First-principles data

At the HSE06 level, NaCdI3 [R-3] (-2% biaxial strain in the (0001) plane) shows a theoretical minimum direct band gap of 3.418 eV and an orientationally averaged effective hole mass (harmonic average) of 0.887 m_e.

According to WC, triclinic InAl₂B₂As₅ [P1] (P1 order with 63% unlike pairs) (remark: doubtful: it includes the strain energy of another functional's geometry) has a heat of formation of -0.10 eV per atom.

According to PBEsol, orthorhombic Ti₃Co₅ [Cmmm] (+0.5% uniaxial strain along [001]) has a net magnetization of 0.08 μ_B/atom.

At the r²SCAN level, Y2FeCoGe4 [C2] (Amm2 order) shows a volume of 17.7 A^3/atom.

According to PET-OMat-S (machine-learned potential), trigonal Ta₃Mo₂CN₄ [P3m1] has a volume of 10.7 A^3/atom.

According to MS-B86bl, cubic Co₃NiAl₄ [Im-3m] (on the lattice of Co3PtAl4) has a net magnetization of 0.23 μ_B/atom.

At the WC level, tetragonal Tl₂MnF₄ [I4/mmm] shows a m_e* of 0.43 m_e.

At the PBEsol level, LiCuS [Pnma] shows a volume of 15.7 A^3/atom.

At the DD-r2SCANH level, trigonal Mg₂BeCd₃Te₆ [P3m1] shows a theoretical minimum direct band gap of 2.307 eV.

According to PET-OMat-S (machine-learned potential), tetragonal Ru₂VO₆ [P4₂/mnm] (remark: doubtful: it relaxed to a cell whose proportions differ from the given one's by over 8%) has a G_VRH of 100.0 GPa, an isotropic Young's modulus in the Voigt–Reuss–Hill (VRH) scheme of 260.1 GPa, a C11 of 274.9 GPa, a C12 of 190.1 GPa, a C13 of 162.9 GPa and a C33 of 381.3 GPa.

According to MACE-MPA-0 (machine-learned potential), K3MoTe4 [I-43m] has a lowest zone-center optical phonon frequency (negative if imaginary) of 44.58 cm-1.

At the HSE06 level, rhombohedral CsBiS₂ [R3m] shows a theoretical VBM–CBM gap of 1.84 eV. When CsBiS2 (γ) is measured, the band gap is 1.1 eV.